Simulation summary

harmonic transition-state theory on RPBE//rev-vdW-DF2 gives the reaction RuF5* → RuF4* + F* on Ru(0001) precovered with 7.9 NH per nm² (1.02 nm² cell) (remark: the layer rearranges into a higher form than its reference, and a lower one may exist; may be too fast, as any rise to the separated fragments isn't counted) a decadic logarithm of the forward rate coefficient in s⁻¹ at 200 °C of 8.1, a decadic logarithm of the forward rate coefficient in s⁻¹ at 300 °C of 9.1, a decadic logarithm of the forward rate coefficient in s⁻¹ at 400 °C of 9.8 and a common logarithm of the reaction probability per surface collision from the gas phase at 300 °C, layer blocking not included of 0.0.

harmonic transition-state theory on rev-vdW-DF2 predicts that the reaction MoO2Br2* + B* → MoO2Br* + BBr* on Mo(321) precovered with 16.2 B per nm² (1.11 nm² cell) (remark: this method missed its lab check on clean surfaces' barriers; it may split as it lands; the search may have missed a lower arrangement of the layer; may be too fast, as any rise to the separated fragments isn't counted) has a log10(k_f/s⁻¹) at 200 °C, per site at unit coverages of 2.2, a log10(k_f/s⁻¹) at 300 °C, per site at unit coverages of 4.2 and a log10(k_f/s⁻¹) at 400 °C, per site at unit coverages of 5.6.

harmonic transition-state theory on optB88-vdW//rev-vdW-DF2 predicts that Ir(cod)* + O* ⟶ Ir* + cyclo[CH(O)CH2CH2CHCHCH2CH2CH]* over iridium(100) (cod: 1,5-cyclooctadiene) (remark: the same calculation in rev-vdW-DF2 missed its lab check on barriers; only an estimate, as no saddle converged) has a log10(k_f/s⁻¹) at 200 °C, per site at unit coverages of -13.9, a log10(k_f/s⁻¹) at 300 °C, per site at unit coverages of -9.3, a log10(k_f/s⁻¹) at 400 °C, per site at unit coverages of -6.2 and a log10 of the reverse rate constant in s⁻¹ at 300 °C, per site at unit coverages of 1.3.

harmonic transition-state theory on RPBE//rev-vdW-DF2 gives Al(CH3)3Cl(ads) → Al(CH3)2Cl(ads) + CH3(ads) on Rh(100) (remark: further bonds break past the saddle) a decadic logarithm of the forward rate coefficient in s⁻¹ at 200 °C of 10.8, a decadic logarithm of the forward rate coefficient in s⁻¹ at 300 °C of 11.1, a decadic logarithm of the forward rate coefficient in s⁻¹ at 400 °C of 11.4 and a log10 of the reverse rate constant in s⁻¹ at 300 °C, per site at unit coverages of 4.9.